Calculations on the (10-11) surface of Sr4Te3 in R-3m (11.9 Å film) with HSE06 (remark: doubtful: it includes the strain energy of another functional's geometry) yield a surface energy per unit area of 0.7 J m-2.
Calculations on Ag3Cu4(010) surface in Cm (4.1 Å film) with EAM (force field) yield a surface energy per unit area of 1.3 J m-2.
With PET-OMAD-S (machine-learned potential), we obtain for the (11-20) surface of GeS in R3m (5.6 Å film) a surface energy per unit area of 0.5 J m-2.
Calculations on MgLa2Al(110) surface in P4/mmm (5.3 Å film) with HSE06 (remark: doubtful: it includes the strain energy of another functional's geometry) yield a surface energy per unit area of 0.9 J m-2.
With r2SCAN, we obtain for Zr6NbRh5(001) surface in Immm (6.9 Å film) a surface energy per unit area of 1.7 J m-2.
With HISS+SOC, we obtain for K2HgSeTe(010) surface in P21/m (9.1 Å film) (remark: doubtful: it includes the strain energy of another functional's geometry) a surface energy per unit area of 0.2 J m-2.
Calculations on TaV5C4(100) surface in C2/m (6.1 Å film) with r²SCAN+SOC (remark: doubtful: it includes the strain energy of another functional's geometry) yield a surface energy per unit area of 2.5 J m-2.
With PET-OMat-S (machine-learned potential), we obtain for Ir4Rh(10-11) surface in R-3m (4.7 Å film) a surface energy per unit area of 2.6 J m-2.
Calculations on the (11-20) surface of FePt2Ni2 in R3m (6.6 Å film) with r²SCAN+rVV10 (remark: doubtful: it includes the strain energy of another functional's geometry) yield a surface energy per unit area of 2.4 J m-2.
Calculations on Mg2Ag2In(100) surface in P4/mbm (3.8 Å film) with r2SCAN yield a surface energy per unit area of 0.9 J m-2.
Calculations on the (110) surface of CoPt5 in P4/mmm (7.7 Å film) with PBEsol yield a surface energy per unit area of 2.3 J m-2.
Calculations on TaMo6(11-20) surface in R-3 (17.6 Å film) with WC (remark: doubtful: it includes the strain energy of another functional's geometry) yield a surface energy per unit area of 3.5 J m-2.
Calculations on KIrSe2(11-20) surface in R-3m (7.7 Å film) with PBEsol yield a surface energy per unit area of 0.8 J m-2.
Calculations on AgInBi(100) surface in Immm (4.2 Å film) with r2SCAN yield a surface energy per unit area of 0.5 J m-2.
Calculations on cubic Mn2FeGa(110) surface (6.0 Å film) with HSE06 (remark: doubtful: it includes the strain energy of another functional's geometry) yield a surface energy per unit area of 1.0 J m-2.
With vdW-DF-cx, we obtain for Cd4ZnS3Se2(010) surface in Cm (4.1 Å film) (remark: doubtful: it includes the strain energy of another functional's geometry) a surface energy per unit area of 0.5 J m-2.
With r2SCAN, we obtain for HfCo4Ge6(001) surface in I-42m (8.5 Å film) a surface energy per unit area of 1.3 J m-2.
Calculations on lithium borocarbide(11-20) surface in P63/mmc (6.9 Å film) with r2SCAN yield a surface energy per unit area of 2.9 J m-2.
With HSE06, we obtain for W5Ir4Ni(110) surface in P4/mmm (3.9 Å film) (remark: doubtful: it includes the strain energy of another functional's geometry) a surface energy per unit area of 3.4 J m-2.
With SOGGA, we obtain for Ti2MoGe2(100) surface in P4/mbm (13.2 Å film) (remark: doubtful: it includes the strain energy of another functional's geometry) a surface energy per unit area of 2.6 J m-2.
Calculations on TiVC(110) surface in I41md (8.5 Å film) with HSE06 (remark: doubtful: it includes the strain energy of another functional's geometry) yield a surface energy per unit area of 2.2 J m-2.
With PET-OMat-S (machine-learned potential), we obtain for V11Co(001) surface in Immm (12.3 Å film) a surface energy per unit area of 2.7 J m-2.
With MS1, we obtain for Bi4S5Se(010) surface in C2/m (8.1 Å film) (remark: doubtful: it includes the strain energy of another functional's geometry) a surface energy per unit area of 0.2 J m-2.
With AM05, we obtain for La6RhCo2(11-20) surface in P-31m (7.0 Å film) (remark: doubtful: it includes the strain energy of another functional's geometry) a surface energy per unit area of 1.0 J m-2.
With PET-MAD-S 1.6 (machine-learned potential), we obtain for ZrTiTe3(010) surface in P21/m (7.6 Å film) a surface energy per unit area of 0.6 J m-2.
With HSE06, we obtain for VMo2CrN4(11-20) surface in P-6m2 (4.1 Å film) (remark: doubtful: it includes the strain energy of another functional's geometry) a surface energy per unit area of 2.8 J m-2.
Calculations on the (110) surface of Pt2PdCu3 in P4/mmm (5.8 Å film) with EAM (force field) yield a surface energy per unit area of 2.2 J m-2.
With HSE06, we obtain for Au3Ag2CuIn2(010) surface in Cm (6.0 Å film) (remark: doubtful: it includes the strain energy of another functional's geometry) a surface energy per unit area of 0.6 J m-2.
Calculations on HfRhGe(10-10) surface in P-62m (5.7 Å film) with HSE06 (remark: doubtful: it includes the strain energy of another functional's geometry) yield a surface energy per unit area of 2.5 J m-2.
With PBEsol, we obtain for the (010) surface of TaMoSi in Ima2 (9.0 Å film) a surface energy per unit area of 3.2 J m-2.
With r²SCAN+D4, we obtain for InAlS2(100) surface in I4/mcm (7.8 Å film) a surface energy per unit area of 0.2 J m-2.
Calculations on the (111) surface of AuGa2 in Fm-3m (14.0 Å film) with r2SCAN yield a surface energy per unit area of 0.7 J m-2.